Simulation summary

Calculations on an indium-for-nickel substitution (In(Ni)) in cubic Rb2CdNiF6 (#225) (1 in 4) with r2SCAN+rVV10 (remark: not the ground state; doubtful: the moment doesn't fit the electron count, so bands are partly filled on this k-mesh) yield a total spin magnetic moment of the cell of 5.519 Bohr magnetons and a largest single-site spin moment (m_max) of 1.676 Bohr magnetons.
With DD-r2SCANH, we obtain for Sc substituting for Hf in HfZrO4 (I41md) (1 in 4) a total spin magnetic moment of the cell of 1 Bohr magnetons.
Calculations on a titanium-for-lanthanum substitution (Ti(La)) in rhombohedral LaAlO3 (#167) (1 in 8) with r2SCAN+D3(BJ) yield a total spin magnetic moment of the cell of 1 Bohr magnetons.
Calculations on the neutral fluorine vacancy (V(F)) (site 2 of 2) in triclinic PdO2F2 (#2) (30-atom cell) with DFT-LDA yield a total spin magnetic moment of the cell of 0.999 Bohr magnetons and a largest single-site spin moment (m_max) of 0.148 Bohr magnetons.
With r2SCAN meta-GGA, we obtain for the neutral lanthanum vacancy (V(La)) (6-fold site) in orthorhombic La2CN3Cl (#65) (28-atom cell) a total spin magnetic moment of the cell of 1 Bohr magnetons and a largest single-site spin moment (m_max) of 0.192 Bohr magnetons.
Calculations on a zinc-for-niobium substitution (Zn(Nb)) in wolframite-type ScNbO4 (1 in 4) with PBEsol+SOC yield a total spin magnetic moment of the cell of 2.999 Bohr magnetons, a largest single-site spin moment (m_max) of 0.612 Bohr magnetons and a largest absolute orbital contribution to an atom's magnetic moment of 0.016 Bohr magnetons.
Calculations on a neutral Ti-on-Cu antisite in TiRhCuSn (F-43m) (32-atom cell) with rev-vdW-DF2 (remark: doubtful: the moment doesn't fit the electron count, so bands are partly filled on this k-mesh) yield a total spin magnetic moment of the cell of 2.187 Bohr magnetons and a largest single-site spin moment (m_max) of 0.958 Bohr magnetons.
Calculations on a zinc-for-gallium substitution (Zn(Ga)) in trigonal GaAl3P3Sb (#156) (1 in 4) with DFT-LDA (remark: doubtful) yield a total spin magnetic moment of the cell of 0.000 Bohr magnetons and a largest single-site spin moment (m_max) of 0.000 Bohr magnetons.
With PBEsol+D3, we obtain for a neutral As vacancy (site 1 of 6) in GaAl2As3 (Pm) (24-atom cell) (remark: doubtful) a total spin magnetic moment of the cell of 0.247 Bohr magnetons and a largest single-site spin moment (m_max) of 0.051 Bohr magnetons.
Calculations on Pb substituting for Bi in BiCrS3 (P-1) (1 in 6) with DFT-LDA (remark: doubtful: the moment doesn't fit the electron count, so bands are partly filled on this k-mesh) yield a total spin magnetic moment of the cell of 17.17 Bohr magnetons and a largest single-site spin moment (m_max) of 2.886 Bohr magnetons.
With BEEF-vdW, we obtain for Sb substituting for Se in Cd3SeTe2 (Cc) (1 in 6) (remark: doubtful: the moment doesn't fit the electron count, so bands are partly filled on this k-mesh) a total spin magnetic moment of the cell of 0.684 Bohr magnetons and a largest single-site spin moment (m_max) of 0.112 Bohr magnetons.
Calculations on a tantalum-for-hafnium substitution (Ta(Hf)) in tetragonal HfCoAl2 (#123) (1 in 8) with optB86b-vdW (remark: doubtful) yield a total spin magnetic moment of the cell of 3.065 Bohr magnetons.